Simulation summary

CsClF6 [R-3, no. 148] by MVS → onset of strong absorption (10 per μm) 3.963 eV, reflectance at 589 nm 7.884 %, refractive index at 589 nm 1.781, extinction coefficient at 589 nm 0.000, refractive index at 193 nm 1.424, extinction coefficient at 193 nm 0.018
Mg4ZnHgAs4 [P3m1, no. 156], under uniaxial strain of -4.5% in the [0001] direction, other dimensions fixed by DFT-HSE06 → onset of strong absorption (10 per μm) 2.021 eV, reflectance at 589 nm 38.00 %, refractive index at 589 nm 4.123, extinction coefficient at 589 nm 0.594, refractive index at 193 nm 1.379, extinction coefficient at 193 nm 2.674